Computed values

Task: estimate the HSE06+D3 result for tetragonal Li$_2$BaSnTe$_4$ (#121).
Answer: calculated bandgap energy 1.15 eV

Task: estimate the r²SCAN result for trigonal Hf$_3$TaAl$_2$C$_2$ (#156).
Answer: formation energy -0.72 eV per atom